Simulation summary

Crystal & Case & Theory & Remark & O 1s binding energy shift without final-state effects, relative to the O average in the defect-free film [eV] & Initial-state oxygen 1s core-electron binding energy minus that of the same atom without the defect [eV] \\
\hline
amorphous InGaZnO4 of low density (4.75 g/cm³) & O atom (bonded to 3 In and 1 Zn; to 2 In and 1 Zn without the defect; 3.85 Å from the defect) at interstitial H (charge -1; as a hydroxyl; nearest metals Zn at 2.4 Å, In at 2.6 Å, In at 2.6 Å, In at 2.9 Å and Zn at 3.2 Å) & r²SCAN & not checked against measurements; a learned potential made the glass; it may ionize in a larger cell; metals trap two of the electrons, and in HSE06 such forms are almost never as stable as charge +1; without the cell's charged background, about 0.2 eV higher per unit of positive charge; with the core hole its sign may differ & -0.41 & 0.18 \\